First-principles data

Within transition-state theory on optB88-vdW//r2SCAN+rVV10 (no better than guessing on published processes), the initial uptake of bis(ethylcyclopentadienyl)ruthenium after the inhibitor benzaldehyde (100 Pa; a layer with a one-molecule gap in each cell wherever it stays) on adsorbate-free Ru(0001) against model SiOCH (methylated a-SiO₂, 2.8 Si-bound CH₃ and 1.4 OH per square nanometre) (partial pressure of the precursor: 10 Pa) (remark: r2SCAN+rVV10 missed its lab check on sticking probabilities; first steps on ideal surfaces, not a film's selectivity; one patch of a glass that a learned potential made; the limits are for a further step that takes 1 s or no time; the slab may have a lower form; this approach missed its lab check on selectivity; uptake on Ru(0001) may be too high; uptake on SiOCH is rough) is found to have a lower limit of the common logarithm of the Ru(0001)-to-SiOCH uptake-rate ratio at 150 °C of 14.4 and an upper bound for the uptake rate on Ru(0001) relative to that on SiOCH, as log10, at 150 °C of 18.1.